Compound & Space group & Case & Theory & Conduction band minimum below the vacuum level [eV] & measured \\
\hline
Cd2Hg3ZnTe6(010) surface & Cm, #8 & film 6.7 angstroms in thickness & WC & 3.41 & - \\
rutile HfO2(110) surface & - & film 13.8 angstroms in thickness & r2SCAN & 3.39 & HfO2 (phase not stated): electron affinity 2.5 eV \\
ScCl3 & R-3, #148 & 2D slab, 2-layer stack & LDA & 4.62 & - \\
Zr4CAs4(100) surface & I4/mmm, #139 & film 9.3 angstroms in thickness & PBEsol & 4.21 & - \\
Li2SnN2(11-20) surface & P-3m1, #164 & film 6.5 angstroms in thickness & r2SCAN & 3.39 & - \\
ordered Hf0.5Zr0.5O2(010) surface & Pc, #7 & film 5.0 angstroms in thickness & HSE06@PBE & 3.18 & - \\
GaAlAsP(010) surface & Cm, #8 & film 5.9 angstroms in thickness & HSE06@PBE & 4.71 & - \\
InGaSb2 & P3m1 & (11-20) surface, 6.7 Å film & PBE & 4.37 & - \\